DFT results

α-Al2O3 (space group R-3c), Ca on Al's site next to Cl on O's site, charge +2, spin 1, about C1 symmetry
functional: PBEsol on HSE06 geometries
total spin population on the Al atoms: -0.01 electrons
total spin population on the Ca atoms: 0.03 electrons
total spin population on the Cl atoms: 0.02 electrons
total spin population on the O atoms: 1.95 electrons

wurtzite aluminum nitride, Ge_Al–Hf_Al complex, q = -1, S = 1/2, approximate Cs symmetry
functional: hybrid DFT (HSE06)
total spin population on the Al atoms: 0.18 electrons
total spin population on the Ge atoms: 0.17 electrons
total spin population on the Hf atoms: 0.37 electrons
total spin population on the N atoms: 0.29 electrons